First-principles data

tetragonal K₂Ti₂F₄BrCl₃ (I4mm, #107)
functional: LDA
remark: doubtful: it includes the strain energy of another functional's geometry
energy of mixing from KTiF2Cl2 and KTiF2Br2 in the P4/mmm structure: 2.260 meV/atom

tetragonal KTiF₂BrCl (I4/mmm, #139)
functional: BLYP
remark: doubtful: it includes the strain energy of another functional's geometry
energy of mixing from KTiF2Cl2 and KTiF2Br2 in the P4/mmm structure: 3.051 meV/atom